Simulation summary

ωB97M-V//r2SCAN+rVV10 predicts that the reaction Zr(TMEDA)* + 4 F* → Zr vacancy + ZrF4(TMEDA)(g) (TMEDA = tetramethylethylenediamine) at a top Zr atom (originally bonded to 6 F; already out on the surface, 6.4 Å from its lattice site) on fluorinated monoclinic ZrO₂(1̄11) surface at a F coverage of 18.0 nm⁻² (reconstructed surface, 1.33 nm² cell) (remark: not checked against measurements; the surface has many rebuilt forms, and lower ones may exist; the surface is metastable, as it has a lower form) has an E_des of the etch product of 3.32 eV. HSE06-D3(BJ)//r2SCAN+rVV10 predicts that the reaction Zr(N2H4)* + 4 F* → ZrF4(N2H4)(g) at the added Zr atom (originally bonded to 6 F) on β-ZrF₄(100) decorated with a single ZrF₄ unit (lateral cell area of 1.54 nm²) (remark: not checked against measurements) has an E_des of the etch product of 2.75 eV.